Q: What does G₀W₀@r2SCAN + r2SCAN+rVV10 relaxation energies give for Ru_{i} in orthorhombic germanium selenide (remark: a lower state may be missing; less sure for a partly filled d or f shell; not converged with the cell's size; not checked against measurements)?
A: The transition level (+2/0) above Ev is 0.62 eV.

In the lab, Ge (Fd-3m) shows a defect level above the valence band of 0.22 eV (for Ni, double acceptor, first ionization).
Q: What does G₀W₀@r2SCAN + r2SCAN relaxation energies give for Ni on Ge's site in diamond-cubic Ge (space group Fd-3m) (remark: an unsure finite-size correction; spin-orbit coupling matters here, and is left out; less sure for a partly filled d or f shell; a charge may not be stable; not converged with the cell's size; not checked against measurements)?
A: The double acceptor level (-1/-2) above Ev is 0.75 eV.

Task: estimate the HISS result for Pd_{Si} in 4H-silicon carbide (space group P63mc) (Si_h site, net magnetic moment 3 μB when the charge is -1 and 2 μB when it is -2) (remark: this method missed its lab check).
Answer: double acceptor level (-1/-2) above Ev 2.85 eV and double acceptor level (-1/-2) below Ec 0.83 eV

Task: estimate the DFT-HSE06 result for Bi on Si's site next to a vacancy of Si in diamond cubic Si (space group Fd-3m) (net spin 2 μB at charge +1 and 1 μB at charge 0) (remark: the spin is unsure; may be a broken-symmetry spin state).
Answer: donor level (+1/0) above Ev 0.18 eV and donor level (+1/0) below Ec 0.96 eV

Task: estimate the DFT-HSE06 result for Si on Ga's site next to a vacancy of O in InGaZnO4 (space group P2/m) (with its cations ordered, on the O site with 1 Ga + 3 In neighbours at a mean 2.15 Å, net spin 1 μB at charge +2 and 0 μB at charge +1, in a metastable form at charge +1) (remark: one charge is never the lowest (negative U); the pair isn't bound at some charges).
Answer: double donor level (+2/+1) above Ev 2.67 eV and double donor level (+2/+1) below Ec 0.35 eV

Task: estimate the DFT-r2SCAN result for Os_{Zr} in monoclinic zirconium dioxide (space group P21/c) (M_tot = 1 μ_B at q = -3, M_tot = 0 μ_B at q = -4, metastable state at q = -4) (remark: one charge is never the lowest (negative U); it has rearranged away from the named sites; one charge would lose its carrier to a band; this method missed its lab check).
Answer: transition level (-3/-4) above Ev 4.29 eV and transition level (-3/-4) below Ec -0.14 eV

Q: What does r2SCAN+rVV10 with HSE06 band edges give for vanadium at the W position in 2H-tungsten diselenide (space group P63/mmc) (remark: not converged with the cell's size; less sure for a partly filled d or f shell; this method missed its lab check)?
A: The acceptor level (0/-1) above Ev is 0.32 eV and the acceptor level (0/-1) below Ec is 1.19 eV.

Q: What does DFT-r2SCAN give for Co_i in amorphous TiO2 (averaged over cells with only the lowest-energy site of each counted) (remark: not checked against measurements; a learned potential made the glass)?
A: The triple donor level (+3/+2) above Ev is 1.13 eV.